First-principles data

Sr3In2Ge (Cmcm) by r²SCAN → abs. cross section per particle volume (small sphere in water, 400–700 nm) 18 μm²/μm³, abs. cross section per particle volume (small sphere in water, 700–1350 nm) 7.4 μm²/μm³
Y4Ni3Cu (Pmm2) by r²SCAN → abs. cross section per particle volume (small sphere in water, 400–700 nm) 20 μm²/μm³, abs. cross section per particle volume (small sphere in water, 700–1350 nm) 5.4 μm²/μm³
Ti5InBi2 (I4/mcm) by r²SCAN → abs. cross section per particle volume (small sphere in water, 400–700 nm) 14 μm²/μm³, abs. cross section per particle volume (small sphere in water, 700–1350 nm) 5.8 μm²/μm³
Sr2Pt3AgBi4 (P-4m2) by r2SCAN+rVV10 → abs. cross section per particle volume (small sphere in water, 400–700 nm) 19 μm²/μm³, abs. cross section per particle volume (small sphere in water, 700–1350 nm) 6.9 μm²/μm³
TaRuRhGa (I-4m2) by r²SCAN → abs. cross section per particle volume (small sphere in water, 400–700 nm) 6.7 μm²/μm³, abs. cross section per particle volume (small sphere in water, 700–1350 nm) 4.5 μm²/μm³
SrCaAu4 (P6/mmm) by r²SCAN → abs. cross section per particle volume (small sphere in water, 400–700 nm) 24 μm²/μm³, abs. cross section per particle volume (small sphere in water, 700–1350 nm) 14 μm²/μm³
NiPo (P63/mmc) by r²SCAN → abs. cross section per particle volume (small sphere in water, 400–700 nm) 21 μm²/μm³, abs. cross section per particle volume (small sphere in water, 700–1350 nm) 4.1 μm²/μm³
La3RuCu (C2/m) by r²SCAN → abs. cross section per particle volume (small sphere in water, 400–700 nm) 14 μm²/μm³, abs. cross section per particle volume (small sphere in water, 700–1350 nm) 4.4 μm²/μm³
TiV5C6 (C2/m) by r²SCAN → abs. cross section per particle volume (small sphere in water, 400–700 nm) 12 μm²/μm³, abs. cross section per particle volume (small sphere in water, 700–1350 nm) 7.2 μm²/μm³
MgRh2PdB (P4/mmm) by r²SCAN → abs. cross section per particle volume (small sphere in water, 400–700 nm) 15 μm²/μm³, abs. cross section per particle volume (small sphere in water, 700–1350 nm) 3.8 μm²/μm³
Ba2PdAuP2 (P-6m2) by r2SCAN+rVV10 → abs. cross section per particle volume (small sphere in water, 400–700 nm) 18 μm²/μm³, abs. cross section per particle volume (small sphere in water, 700–1350 nm) 9.6 μm²/μm³
Y2Rh2O7 (Fd-3m) by r²SCAN → abs. cross section per particle volume (small sphere in water, 400–700 nm) 2.4 μm²/μm³, abs. cross section per particle volume (small sphere in water, 700–1350 nm) 8.4 μm²/μm³
Sr2ScPd3As4 (P-4m2) by r²SCAN → abs. cross section per particle volume (small sphere in water, 400–700 nm) 15 μm²/μm³, abs. cross section per particle volume (small sphere in water, 700–1350 nm) 12 μm²/μm³
Y3MgN (Pmmm) by r²SCAN → abs. cross section per particle volume (small sphere in water, 400–700 nm) 27 μm²/μm³, abs. cross section per particle volume (small sphere in water, 700–1350 nm) 8.1 μm²/μm³
ScHfFeCo (P4mm) by r²SCAN → abs. cross section per particle volume (small sphere in water, 400–700 nm) 11 μm²/μm³, abs. cross section per particle volume (small sphere in water, 700–1350 nm) 4.6 μm²/μm³
YCu2 (P6/mmm) by r²SCAN → abs. cross section per particle volume (small sphere in water, 400–700 nm) 28 μm²/μm³, abs. cross section per particle volume (small sphere in water, 700–1350 nm) 3.1 μm²/μm³